crystal	space group	system	method	volume [Å³/atom]
YSc₂In₃N₆	Cm	-	PET-OMat-S (machine-learned potential)	13
TaNbMo2Co8	P3m1	-1% uniaxial strain along [1-100]	GGA-PBEsol	12